DFT results

amorphous In-Ga-O with In:Ga = 2:1, O atom (bonded to 3 In and 1 Ga; 3.57 Å from the defect) at an O vacancy (charge +2; the missing O was bonded to 3 In; nearest metals In at 1.8 Å, In at 2.1 Å, In at 2.5 Å, In at 3.3 Å and Ga at 3.3 Å) / HSE06 on r2SCAN geometries (remark: such values missed their lab check; a learned potential made the glass; includes a lasting rearrangement of the glass) / ¹⁷O quadrupole coupling C_Q (eQV_zz/h) 1.16 MHz